Simulation summary

When orthorhombic NbPd<sub>5</sub>Si (Cmmm) is calculated with PET-OMAD-S (machine-learned potential), the volume is 15.0 A^3/atom.